First-principles data

[rev-vdW-DF2] solid Ga3(C6H14Sb)3(Me)6 (C6H14Sb has SMILES C[CH](C)[Sb-][CH](C)C), molecular crystal, space group P21/c, 4 formula units per primitive cell: average Ga–C bond length = 1.997 Å, average Ga–Sb bond length = 2.703 Å, shortest H···H contact between neighboring molecules = 2.10 Å, closest approach of carbon and hydrogen atoms in different molecules = 2.83 Å, shortest C···C contact between neighboring molecules = 3.61 Å